Computed values

PBEsol gives Sn3SiGe4 (Pmm2) (at 3 GPa) a lowest ω_opt(Γ) (< 0 if imaginary) of 28.11 cm⁻¹.
vdW-DF3-opt1 gives Cs3LaS6Sc2 (Cm, no. 8) a volume of 27.1 A^3/atom.
mBEEF gives Mg2SeTe (P3m1, no. 156) (pressurized to 3 GPa) a computed electronic band gap of 2.92 eV.
r2SCANh gives GaN4Sc2Y (Cmmm, no. 65) ((001) plane strained biaxially by -0.8%) a computed lowest direct band-gap energy E_dir of 1.482 eV.
PBEsol predicts that Ba4PbTe5 (I4/mmm, no. 139) (remark: without LO-TO splitting) has an ω_max(Γ) of 129 cm⁻¹.
HSE06+D3(BJ) gives GaIn3S2Se2 (Cm, no. 8) (pressurized to 3 GPa) (remark: without LO-TO splitting) an ω_max(Γ) of 313 cm⁻¹.
PET-MAD-S 1.6 (machine-learned potential) predicts that V2MoN3 (R32) has a heat of formation of -1.12 eV per atom.
r2SCAN+rVV10 gives Re2SSe6TeW2 (Pm, no. 6) a theoretical density of 9.096 g cm⁻³, an average nearest-neighbor distance ⟨dNN⟩ of 2.490 Å, a lattice constant a of 5.739 Å, a unit-cell edge length b of 3.272 Å, a lattice constant c of 13.35 Å and a lattice angle β of the conventional cell of 90.53 degrees.